Compound & Space group & Case & Method & Remark & Result \\
\hline
Ta₂Si(100) surface & I4/mcm, #140 & a half-occupied layer of Ta termination above Ta & r²SCAN & - & vacuum work function 4.08 eV \\
baddeleyite-type HfO₂ & - & In_Hf-Y_Hf & HSE06 & the host may rearrange around In_Hf–Y_Hf(0); shallow levels aren't counted & most positive stable charge state 0 e \\
V₃Te₄ & C2/m, #12 & dilute Si dopant & r²SCAN & it replaces V & enthalpy of dissolution per solute atom at saturation 1.18 eV; ΔV 4.4 Å³ per solute atom \\
CsGaSe3 & P21/c & F on Se's site, site 4e at 0.5 0.67 0.69, in the growth that favours it most & r2SCAN+rVV10 with HSE06 band edges & further charges may be stable & E_form (EF at midgap) 1.29 eV \\